Calculated properties

formula  system  functional  remark  result
Cl⁺ elimination from SeCl2⁺ in vacuum to yield SeCl  -  ωB97M-V//ωB97X-D3(BJ)  not checked against measurements  fragmentation energy at 0 K 6.20 eV
Ir(MeCp)(chd) adsorbed on Ir(111) precovered with 5.6 CO per nm²  1.61 nm² cell, chd: 1,3-cyclohexadiene  RPBE//rev-vdW-DF2  the same calculation in rev-vdW-DF2 missed its lab check on clean surfaces; includes a transfer of charge that depends on the cell, and is probably overstated; it binds differently on the clean surface  adsorption energy difference from the bare surface (positive if weaker) 0.21 eV
amorphous hydrogenated silicon-rich nitride (SiN:H) with 13 atomic percent hydrogen (simulation cell Si52N56H16)  reaction Si-Si + HF → Si-F + H-Si of one molecule with one Si-Si bond, at one 2.33 Å bond picked as typical, with the attacked Si bonded to 3 N and 1 Si, and the leaving Si to 2 N and 2 Si at angles of 102°, 111° and 134° to the bond  r2SCAN on r2SCAN+rVV10 geometries  not checked against measurements; the glass is a bond-switching model  energy of the pre-reaction complex relative to the gas-phase molecule and the bare glass -0.29 eV
bare ruthenium(0001)  reaction C4H9S* → C4H9* + S* at a full inhibitor layer of butanethiol (bound by BuSH → C4H9S* + ½ H2; 5.7 per nm²), 1.57 nm² cell  transition-state theory on rev-vdW-DF2//r2SCAN+rVV10  r2SCAN+rVV10 missed its lab check on layers' densities and losses; the loss may only thin the layer; the product can fall back, so it assumes a further step that takes 1 s; the products may lie far above their lowest places  log10 of the net rate per site in s⁻¹ at 150 °C, ignoring competing reactions -3.0; log10 of the net rate per site in s⁻¹ at 250 °C, ignoring competing reactions -2.4; log10 of the net rate per site in s⁻¹ at 350 °C, ignoring competing reactions -2.0; log10 of the net rate per site in s⁻¹ at 450 °C, ignoring competing reactions -1.8
gaseous TaF3Cl2⁺  doublet, cation of: dichlorotrifluorotantalum  ωB97X-D3(BJ)  -  Hirshfeld atomic charge of Ta 1.05 e; least positive fluorine partial atomic charge (Hirshfeld) -0.13 e; maximum Hirshfeld partial charge among the F atoms -0.11 e; least positive chlorine partial atomic charge (Hirshfeld) 0.14 e; maximum Hirshfeld partial charge among the Cl atoms 0.15 e; unpaired spin population on tantalum from Hirshfeld analysis 0.00
Si–O bond scission in aqueous Si(OSiH3)(OH)2-OSiH3, a molecular model of SiO2, by H2O with the aid of NH3  3 further explicit waters, etchant at 1 mol/L, associative path  LC-ωPBE-D3(BJ)/SMD//B3LYP-D4  this method missed its lab check  Δ‡G at 25 °C (greatest increase from the reactants or any preceding local minimum) 69.1 kJ/mol; log10 of the Eyring rate constant per bond (s⁻¹) at 25 °C and 1 M etchant 0.7
CH3-functionalized α-cristobalite SiO2(101) with 4.9 Si–CH3 sites/nm²  surface Si atom (bonded to 3 O, and to O of the adsorbate; 2.1 Å below the adsorbate-free surface's top heavy atom) beside reacted acetylacetone (enol) (turned into C6H11O2 (with CH3 from the slab, on Si)), coverage 0.61 per nm²  HSE06 ΔSCF on r2SCAN+rVV10 geometries  its lab check passed, but had no case like this; other products may be lower  silicon 2p3/2 ionisation energy referred to the adsorbate-free surface's vacuum level after calibration against a single measured line 107.58 eV; ΔBE(Si 2p3/2) vs. the substrate peak 0.12 eV
self-trapped holes (a peroxide at charge +2) in amorphous In-Ga-Zn oxide (In:Ga:Zn = 1:1:2)  on atoms within a few Å of an O site at the top of the valence band, originally bonded to Zn at 1.82 Å, Zn at 1.91 Å, In at 2.14 Å, Fermi level at the conduction band minimum, against the perfect film  HSE06  a learned potential made the glass; not checked against measurements, and a related check on crystals missed; a single hole may be bound too weakly; one site in one model; its electronic state is unsure  energy required to form the defect in charge state +1 2.38 eV
unpassivated clean GaSb(110) surface  reaction Al (adatom) + Ga (top layer) → Al (top layer) + Ga (adatom) (an adatom's exchange into the top layer), 1.58 nm² cell  r2SCAN+rVV10  not checked against measurements  E_rxn -0.35 eV
parallel bilayer of CdI2-type CaCl2 on InSe in AbbA CaB stacking  sites lettered from the bottom, anions in capitals, strained to a common lattice  HSE06-D3(BJ) on r2SCAN+rVV10 geometries  not checked against measurements  electrostatic potential difference (vacuum above minus vacuum below) 31.7 mV
a Si dangling bond (backed by two O and one Ge) near the interface of SiO2 on Ge(001)  1.1 Å into the amorphous SiO2 from interface 2, total charge +1, reaction: Si-H + H on an anion → bare Si + H2  HISS + transition-state theory with a kT/h prefactor  one path at one site in one model; the bonds that change differ from those named; the same calculation in HSE06 missed its lab check  base-10 logarithm of the reverse rate constant (s⁻¹) including zero-point energy at 125 °C -4.0; base-10 logarithm of the reverse rate constant (s⁻¹) including zero-point energy at 400 °C 3.2
isolated neutral Hf–Pt atom pair  lowest electronic state found, relative to the separate atoms  scalar-relativistic LDA  not checked against measurements  interaction potential at an internuclear distance of 0.45 Å 7409.1 eV; interaction potential at an internuclear distance of 0.5 Å 5208.8 eV; interaction potential at an internuclear distance of 0.6 Å 2628.4 eV; interaction potential at an internuclear distance of 0.7 Å 1425.6 eV; interaction potential at an internuclear distance of 0.8 Å 806.9 eV; interaction potential at an internuclear distance of 0.9 Å 468.7 eV